calcium tungstate (CaWO₄) (I4₁/amd) / HSE06 / net magnetization: 0.00 μ_B/atom
B2 YRh / r2SCAN / net magnetization: 0.00 μ_B/atom